Simulation summary

FeCr7N8 (P2/m) by r2SCAN -> volume per atom 8.9 Å^3/atom
ThNiCu (Pnma, no. 62) by PBEsol -> volume per atom 17.4 Å^3/atom
La7Bi3O6S9 (Cm, no. 8) by rev-vdW-DF2 -> volume per atom 23.5 Å^3/atom
Zr12Au4C9Bi6 (C2/m, no. 12) by r2SCAN -> volume per atom 18.7 Å^3/atom
NiCo2AsTe2 (Cmcm, no. 63) by r2SCAN -> volume per atom 19.2 Å^3/atom
Rb4SrGd2ThO8 (C2/m, no. 12) by r2SCAN+rVV10 -> volume per atom 18.3 Å^3/atom
NaLiMgSiTe4 (Pc) by HSE06 -> volume per atom 33.0 Å^3/atom
K2BiPaO6 (Fm-3m) by r2SCAN -> volume per atom 15.5 Å^3/atom
Mn40Fe15P (P1) by r2SCAN -> volume per atom 13.5 Å^3/atom
ZrZnIn (P63/mmc) by r2SCAN -> volume per atom 19.4 Å^3/atom
Ti2CoAl3 (Pmm2) by r2SCAN -> volume per atom 14.6 Å^3/atom
Ta4W2C5 (C2/m) by r2SCAN -> volume per atom 11.5 Å^3/atom
Cs3SeS4 (P-1, no. 2) by r2SCAN+rVV10 -> volume per atom 33.8 Å^3/atom
Hf3Ni2Ge3 (Cmcm, no. 63) by r2SCAN -> volume per atom 15.9 Å^3/atom
K2TiSb2S6 (P-3) by r2SCAN+rVV10 -> volume per atom 25.6 Å^3/atom
Zr24IrO47 (P1, no. 1) by r2SCAN -> volume per atom 12.1 Å^3/atom
Ba12Al14O33 (P1, no. 1) by r2SCAN -> volume per atom 17.4 Å^3/atom
ZnB6N6 (P-62m) by r2SCAN -> volume per atom 11.4 Å^3/atom
ScHfN2 (P-3m1, no. 164) by r2SCAN -> volume per atom 11.9 Å^3/atom
HgGaF5 (C2/c, no. 15) by r2SCAN+rVV10 -> volume per atom 13.4 Å^3/atom
In2Hf4N3 (P-3m1) by r2SCAN -> volume per atom 15.3 Å^3/atom
Mg3Si2Se6 (P-31c, no. 163) by r2SCAN+rVV10 -> volume per atom 22.7 Å^3/atom
Lu12BiTa3O28 (P2) by r2SCANh -> volume per atom 12.8 Å^3/atom
Ba2Ni2GeP (C2/m, no. 12) by r2SCAN -> volume per atom 23.8 Å^3/atom